Simulation summary

Crystal	Symmetry	System	Functional	Calculated maximum bandgap in the neighbourhood of the Fermi energy [eV]	Calculated E_LUMO − E_HOMO [eV]
ordered Ba0.25Sr0.75S	Cmmm	chlorine-for-sulfur substitution (next to 2 Ba and 4 Sr), substituted fraction x = 1/16	HSE06	3.323	0.000
2H-barium nickelate	-	-	mBJ	2.713	2.713